gas-phase dissociation IrMeF3 → IrMeF2 + F | B2GP-PLYP-D3(BJ)//ωB97X-D3(BJ) (remark: not checked against measurements; a ground state's spin is unsure) | bond dissociation energy at 0 K 2.64 eV
tetragonal strontium titanate, point defect V_Sr, charge -1, spin 1/2, about C1 symmetry, nucleus: O with 2 Ti at 1.89 to 2.06 Å and 2 Sr at 2.64 to 2.74 Å, 2.71 Å from the atom with the most spin, mean of 2 alike | hybrid DFT (HSE06) (remark: this charge is never the stable one; some of the distortion may be the host's own) | isotropic ¹⁷O hyperfine coupling a -6.32 MHz | axial ¹⁷O hyperfine coupling b (A∥ = a + 2b) -7.12 MHz | quadrupole coupling eQVzz/h of ¹⁷O -1.34 MHz | field-gradient asymmetry η 0.85 | net spin on the atom (in its Voronoi cell) 0.040 electrons | net s spin on the atom (in its PAW sphere) 0.001 electrons
amorphous Ta2O5 film surface with an areal OH density of 4.7/nm², reaction O-H* + Hf(NMe2)4 → O-Hf(NMe2)3* + HNMe2 (Hf(NMe2)4 = tetrakis(dimethylamido)hafnium) at a full inhibitor layer of aniline (bound by aniline + OH* → C6H6N* + H2O; 3.9 per nm²), less one molecule per cell,, 1.27 nm² cell | ωB97M-V//r2SCAN+rVV10 (remark: not checked against measurements; one patch of a glass that a learned potential made; the slab has a lower form) | reaction energy (from the separated reactants to the adsorbed products) -2.14 eV | reaction energy (from the separated reactants to the separated products) -1.49 eV
surface reaction RuH2(PF3)4_ads + H_ads → RuH(PF3)4_ads + H2_ads on Ru/Si-terminated CsCl-structure RuSi(110) | harmonic transition-state theory on rev-vdW-DF2 (remark: this method missed its lab check on barriers; only an estimate, as no saddle converged) | log10 of the forward rate constant in s⁻¹ (200 °C, per site at unit coverages) 9.1 | log10 of the forward rate constant in s⁻¹ (300 °C, per site at unit coverages) 9.7 | log10 of the forward rate constant in s⁻¹ (400 °C, per site at unit coverages) 10.2 | log10 of the backward rate constant in s⁻¹ (300 °C, per site at unit coverages) 10.0
reaction Mo((CH3)3CN)2(N(CH3)2)2(NH2)* → Mo((CH3)3CN)2(HN(CH3)2)(N(CH3)2)(NH)* on Mo/N-terminated β-Mo2N(001) | harmonic transition-state theory on optB88-vdW//rev-vdW-DF2 (remark: the same calculation in rev-vdW-DF2 missed its lab check on barriers; the program warned about an electronic state; a much lower path may exist) | log10 of the forward rate constant in s⁻¹ (200 °C) -7.4 | log10 of the forward rate constant in s⁻¹ (300 °C) -3.6 | log10 of the forward rate constant in s⁻¹ (400 °C) -0.9 | log10 of the backward rate constant in s⁻¹ (300 °C) -2.4
thermal ALD of Ru on Ru(0001) from Ru(C6H6)(tmm), then O2, then NH3, doses: 10 Pa for 2 s then 100 Pa for 10 s then 100 Pa for 10 s, with 5 s purges, tmm: trimethylenemethane | a mean-field microkinetic model on r2SCAN+rVV10//rev-vdW-DF2 (worse than guessing on published processes) (remark: this model missed its lab check; the model has no sink for the precursor's carbon, so any that stays limits growth; no sign that the precursor is stable) | highest temperature of the ALD window (scanned from 50 to 400 °C) 400 °C
oxygen interstitial (O_i) in amorphous In-Zn oxide with In:Zn = 5:1, at a site where it rests at charge 0 as a peroxide ion, with O bonded to In at 2.31 Å, In at 2.36 Å, In at 2.42 Å, and O bonded to Zn at 2.06 Å, In at 2.20 Å, In at 2.39 Å | HISS (remark: a learned potential made the glass; not checked against measurements, and a related check on crystals missed; a single hole may be bound too weakly; one site in one model; a lower form of another sort isn't counted) | transition level below conduction band (0/-1) -0.13 eV | transition level below conduction band (-1/-2) 1.59 eV | transition level above valence band (0/-1) 3.06 eV | transition level above valence band (-1/-2) 1.34 eV
amorphous 2:1:2 indium-gallium-zinc oxide, In atom (bonded to 5 O; 2.59 Å from the defect) at interstitial H (charge -1; as a hydroxyl; nearest metals In at 2.6 Å, Zn at 2.7 Å, In at 2.7 Å, In at 2.7 Å and In at 2.8 Å) | DFT (r2SCAN) (remark: such values missed their lab check, which had only other elements; a learned potential made the glass; it may ionize in a larger cell; metals trap two of the electrons, and in HSE06 such forms are almost never as stable as charge +1; includes a lasting rearrangement of the glass) | quadrupole coupling C_Q of ¹¹⁵In -175 MHz | field-gradient asymmetry η 0.42
non-crystalline InGaZnO4 formed by cooling at 270 kelvin per picosecond, In atom (with a share of the trapped electrons; neighbours O at 2.17, 2.25 and 2.48 Å; nearest metal Zn at 2.65 Å; 3.49 Å from the defect) at interstitial H (charge -1; as a hydroxyl; nearest metals Ga at 2.5 Å, Zn at 2.6 Å, Zn at 2.7 Å, In at 2.7 Å and Zn at 2.8 Å) | HSE06 ΔSCF on r2SCAN geometries (remark: not checked against measurements; a learned potential made the glass; it may ionize in a larger cell; metals trap two of the electrons, and in HSE06 such forms are almost never as stable as charge +1; includes a lasting rearrangement of the glass; without the cell's charged background, about 0.2 eV higher per unit of positive charge) | core-level In 3d binding-energy shift (relative to its element's mean in the defect-free film) -0.33 eV
β-Si3N4(0001) with 6.0 NH2 and 6.0 NH per nm², etch step (*N)2(*NH)Si(NH2) + HF(g) → (*N)(*NH)SiF(NH2) + *NH (HF breaking the Si-N back bond (to *N)), 1.50 nm² cell | rev-vdW-DF2//r2SCAN+rVV10 (remark: r2SCAN+rVV10 missed its lab check on barriers; a higher saddle may lie on the way) | activation barrier (from the adsorbed state) 1.86 eV | transition-state energy (relative to the separated reactants) 1.12 eV
P21/c Hf0.5Zr0.5O2 with 3.12% of the cations replaced by Si, stress-free, one quasi-random Zr16Hf15SiO64 cell | hybrid DFT (HSE06) | mean static permittivity (at fixed strain) 17.8 | lowest principal static permittivity (at fixed strain) 15.2 | middle principal static permittivity (at fixed strain) 18.2 | highest principal static permittivity (at fixed strain) 20.2
gaseous HfOCl2, name: dichlorooxohafnium | r2SCAN-D4//ωB97X-D3(BJ) (remark: not checked against measurements) | vertical ionization energy 10.61 eV | adiabatic ionization energy 10.11 eV | vertical electron affinity 2.17 eV | adiabatic electron affinity 2.21 eV | anion vertical detachment energy 2.37 eV
Ca-doped wurtzite ZnO with Ca on 8.33% of cation sites, (0001) film at -2% biaxial strain, one quasi-random Zn44Ca4O48 cell | r2SCAN+rVV10 (remark: not checked against measurements) | electromechanical coupling kt² 6.9 %
amorphous 2:3:1 indium-gallium-zinc oxide, O atom (bonded to 1 In and 2 Ga; 3.19 Å from the defect) at an O vacancy (charge 0; the missing O was bonded to 1 In and 2 Ga; nearest metals Ga at 1.4 Å, Ga at 1.7 Å, In at 2.3 Å, Ga at 3.5 Å and Zn at 3.6 Å) | HSE06 on r2SCAN geometries (remark: such values missed their lab check; a learned potential made the glass) | quadrupole coupling C_Q of ¹⁷O 6.22 MHz
gas-phase reaction RuF5 + SiH4 → RuHF4 + SiH3F | ωB97M(2)//PBE0-D3(BJ) (remark: not checked against measurements; the reactants first form a complex; oxidative addition wasn't searched) | activation enthalpy at 298 K (one step, from separated reactants) -47.6 kJ/mol
substitutional O on the Se site in freestanding 1T-PtSe2 monolayer | hybrid DFT (HSE06) (remark: such values missed their lab check) | transition level above valence band (0/-1) 2.16 eV | transition level below conduction band (0/-1) -0.18 eV | transition level relative to the vacuum level (0/-1) -3.97 eV
a-SiOCN containing 11 at.% H (Si40O40N18C10H14 cell), one HF molecule, at one cell's lowest site, centred 2.15 Å from the nearest atom of the undisturbed glass, closest contact H to O 1.58 Å | r2SCAN on r2SCAN+rVV10 geometries (remark: not checked against measurements; the glass is a bond-switching model; for the intact gas, which may also react with the glass) | solution energy (from the free gas, negative if bound) -0.52 eV
gaseous GaMe2(OMe), name: methoxodimethylgallium | r2SCAN-D4//ωB97X-D3(BJ) (remark: not checked against measurements; the ion is at best metastable) | adiabatic electron affinity 0.12 eV | anion vertical detachment energy 0.99 eV
two-atom system of uncharged Xe and Ba in free space, lowest electronic state found, head-on collision, by centre-of-mass energy | scalar-relativistic r2SCAN (remark: not checked against measurements) | distance of closest approach (at 1000 eV) 0.755 Å | distance of closest approach (at 3000 eV) 0.539 Å
(2×1)-reconstructed Si(100) surface with each dimer atom capped by a single H, etch step (*O)2(*SiH)SiH + H(g) → (*O)(*SiH)SiH• + *OH (H• breaking the Si-O back bond, from the O side; O inserted in two of its back bonds), 1.18 nm² cell | r2SCAN+rVV10 | change in the cell's outward dipole (after the step, with any gaseous product gone, from the surface before the step) 0.01 e Å
hydroxylated monoclinic ZrO2(-111), with 4.5 bridging OH per nm², tricarbonyl(trimethylenemethane)ruthenium adsorbed on a full inhibitor layer of trimethoxy(propyl)silane (bound by Si(nPr)(OMe)3 + H* → SiC5H13O2* + CH4O; 2.3 per nm²), 1.33 nm² cell, gas at 10 Pa | transition-state theory on HSE06-D3(BJ)//r2SCAN+rVV10 (remark: not checked against measurements; with estimated vibrations) | log10 of the equilibrium fractional coverage by the intact molecule, ignoring reactions (250 °C) -8.9
bare α-quartz SiO2(0001), closed by siloxane bridges, etch step (*O)4Si + H2O(g) → (*O)3Si(OH) + *OH (H2O breaking the Si-O back bond), 1.44 nm² cell | transition-state theory on HSE06-D3(BJ)//r2SCAN+rVV10 with a CCSD(T) cluster correction (remark: r2SCAN+rVV10 missed its lab check on barriers; a higher saddle may lie on the way) | log10 of the rate of crossing the barrier in s⁻¹ (from the gas at 1 Torr, per free site, 25 °C) -41.2 | log10 of the rate of crossing the barrier in s⁻¹ (from the gas at 1 Torr, per free site, 250 °C) -22.9 | log10 of the rate of crossing the barrier in s⁻¹ (from the gas at 1 Torr, per free site, 600 °C) -13.1 | log10 of the rate constant of crossing the barrier in s⁻¹ (from the adsorbed state, 25 °C) -35.4 | log10 of the rate constant of crossing the barrier in s⁻¹ (from the adsorbed state, 250 °C) -16.3
gaseous Hf(OMe)3, name: trimethoxohafnium | binary-encounter-Bethe (BEB) theory on Hartree-Fock orbitals with an ωB97M-V threshold (remark: not checked against measurements; Hartree-Fock's electronic state may differ from DFT's) | peak total electron-impact ionization cross section 17.3 Å² | electron energy at the peak of the ionization cross section 81 eV
Ge in place of one Co atom in the top plane of the ferromagnetic Co(0001) surface | rev-vdW-DF2 | height of Ge above the clean surface's top atoms 0.28 Å | displacement of Ge from the lattice site 0.28 Å | distance from Ge to the nearest Co 2.51 Å | Bader charge of Ge -0.06 e | change in the slab's magnetic moment -2.7 μB | largest displacement of a host atom 0.03 Å